the Al(CH₃CH(CH₂)CH₃)3I* → Al(CH₃CH(CH₂)CH₃)2I* + CH₃CH(CH₂)CH₃* step on Al-terminated ZrAl₃(110) in the D0₂₃ (tI16) structure was studied in harmonic transition-state theory on optB88-vdW//rev-vdW-DF2 (remark: the same calculation in rev-vdW-DF2 missed its lab check on barriers; an adsorbate has partly split; an earlier saddle may be higher; the saddle is mainly another motion than the bond's breaking), where its log10(kf/s⁻¹) at 200 °C equals 3.9, its log10(kf/s⁻¹) at 300 °C equals 5.3 and its log10(kf/s⁻¹) at 400 °C equals 6.3.